Calculated properties

* reaction HfNI* + H* → HfN* + HI* on Hf/N-terminated HfN(100): r2SCAN+rVV10//rev-vdW-DF2 (remark: the same calculation in rev-vdW-DF2 missed its lab check; freeing the products takes more than this barrier; the path's real top is probably higher; only an estimate, as no saddle converged; a reactant or product has no intact minimum) activation barrier from the separately adsorbed reactants 2.92 eV
* reaction Rh(cod)(Cp)* + O* → Rh(Cp)* + cyclo[CH(O)CH2CH2CHCHCH2CH2CH]* on Rh(111) precovered with 5.1 O per nm², 1.57 nm² cell, cod: 1,5-cyclooctadiene: r2SCAN+rVV10//rev-vdW-DF2 (remark: the same calculation in rev-vdW-DF2 missed its lab check on clean surfaces' barriers; the barrier may be too high, as the path starts above the reactants' lowest state; only an estimate, as no saddle converged; the slab's lower magnetic state isn't used) activation barrier from the separately adsorbed reactants 3.21 eV
* elementary step Si3H8(ads) + Cl(ads) → SiH3SiH2SiH2(ads) + HCl(ads) on C54-TiSi2(131) (Si/Ti termination, axes a < b < c): rev-vdW-DF2 (remark: this method missed its lab check; close to its periodic image, so may depend on the cell's size; a reactant or product has no intact minimum) activation barrier from the separately adsorbed reactants 2.14 eV
* reaction Ru(cymene)(chd)* + O* → Ru(cyclo[CH2CHCHCHCHCH])(cymene)* + OH* on Ru(0001) precovered with 5.0 O per nm², 1.59 nm² cell, chd: 1,3-cyclohexadiene, cymene: p-cymene: RPBE//rev-vdW-DF2 activation barrier from the separately adsorbed reactants 1.07 eV
* reaction Co(iPr-amd)2* + O* → Co(CH3CH(CH2)NC(CH3)NCH(CH3)CH3)(iPr-amd)* + OH* on Co(0001), iPr-amd: N,N'-diisopropylacetamidinate: rev-vdW-DF2 (remark: this method missed its lab check) activation barrier from the separately adsorbed reactants 1.09 eV
* reaction ZrCpCl3* + Al(CH3)3* → Al(CH3)3Cl* + ZrCpCl2* on Al-terminated D023-ZrAl3(110): RPBE//rev-vdW-DF2 (remark: only an estimate, as no saddle converged) activation barrier from the separately adsorbed reactants 0.76 eV
* reaction TiF4* + Al* → TiF3* + AlF* on Al-terminated γ-TiAl(110) precovered with 17.5 Al per nm², A = 1.37 nm²: rev-vdW-DF2 (remark: this method missed its lab check on clean surfaces' barriers; the barrier may be too low, as DFT didn't follow the whole path) activation barrier from the separately adsorbed reactants 0.86 eV
* reaction of adsorbed HfF4 with adsorbed H to form adsorbed HfF3 and HF on the Si-terminated (210) surface of HfSi (lattice constants b < c < a): r2SCAN+rVV10//rev-vdW-DF2 (remark: the same calculation in rev-vdW-DF2 missed its lab check) activation barrier from the separately adsorbed reactants 2.34 eV
* reaction of adsorbed SiCH3 with adsorbed H to form adsorbed CH4 and adsorbed Si on platinum (111): r2SCAN+rVV10//rev-vdW-DF2 (remark: the same calculation in rev-vdW-DF2 missed its lab check) activation barrier from the separately adsorbed reactants 2.32 eV
* the reaction Cu(hfac)(cod)* + O* → Cu(cyclo[CH2CH2CHCHCH2CHCHCH])(hfac)* + OH* on Cu(111), cod: 1,5-cyclooctadiene, hfac: hexafluoroacetylacetonate: r2SCAN+rVV10//rev-vdW-DF2 (remark: the same calculation in rev-vdW-DF2 missed its lab check; a lower minimum lies just before the saddle) activation barrier from the separately adsorbed reactants 0.50 eV
* conversion of Al(CH3CH(CH2)CH3)2 and TiI4 into Al(CH3CH(CH2)CH3)2I and TiI3 (all adsorbed) on the aluminum-terminated (110) face of Al3Ti: optB88-vdW//rev-vdW-DF2 (remark: the same calculation in rev-vdW-DF2 missed its lab check) activation barrier from the separately adsorbed reactants 0.60 eV
* the reaction CHCHCCHCCH* + O* → CHCHCCHCC* + OH* on Ir(100): rev-vdW-DF2 (remark: this method missed its lab check) activation barrier from the separately adsorbed reactants 1.14 eV